When a free-standing (100) film of 4 cation layers cut from polar orthorhombic (Pca21) ZrO2 (polar axis c, bare) is calculated with PBEsol on r²SCAN+rVV10 geometries (remark: not checked against measurements; it may have no barrier to the lower form; only metastable), the surface energy σ (mean of both faces) is 1.78 J m⁻², the E_rel (reference: bulk monoclinic P21/c) is 766.1 meV per cation and the magnitude of the vacuum-level offset between the two faces is 0.29 eV.
We ran LDA on r²SCAN+rVV10 geometries on a free-standing Hf0.5Zr0.5O2 slab (parent phase: polar orthorhombic Pca21, orientation: (100), cation layers: 8) (polar axis c, Hf and Zr in alternate planes, with 2 × (O replaced by 2 F) on each face per 26 Å² cell) (remark: not checked against measurements) and found that its surface energy σ (mean of both faces, relative to the crystal and free HF and H2O at 0 K) is -1.15 J m⁻², its energy measured from bulk monoclinic (P21/c) and reservoirs of free HF and H2O at 0 K is -185.9 meV per cation, its E(parent bulk) − E(monoclinic P21/c bulk) is 43.3 meV per cation, its total-energy change per oxygen atom of the bare film replaced by 2 F, with uptake of HF and release of H2O (exothermic if negative) is -2.372 eV and its vacuum level offset ΔE_vac (positive polar face minus negative polar face) is -0.18 eV.
We ran r²SCAN+rVV10 on a free-standing HfO2 slab (parent phase: polar orthorhombic Pca21, orientation: (101), cation layers: 12) (polar axis c, with 3 H2O taken up on each face and 1 × (H⁺ taken off on the positive face and H⁺ added on the negative face) per 36 Å² cell) (remark: not checked against measurements) and found that its surface energy σ (mean of both faces, relative to the crystal and free H2O at 0 K) is -0.08 J m⁻², its energy with respect to the bulk monoclinic (P21/c) phase and isolated H2O at 0 K is 30.4 meV per cation, its E(parent bulk) − E(monoclinic P21/c bulk) is 44.8 meV per cation and its H2O adsorption energy per cell relative to the bare film (negative = favorable) is -11.787 eV.
When a (10-10) slab in vacuum with 7 cation layers cleaved from bulk wurtzite AlN (space group P6_3mc) (bare) is calculated with PBEsol on r²SCAN+rVV10 geometries (remark: not checked against measurements), the surface energy σ (mean of both faces) is 2.35 J m⁻², the energy above the bulk wurtzite phase (P63mc) is 323.6 meV per cation and the magnitude of the vacuum-level offset between the two faces is 0.00 eV.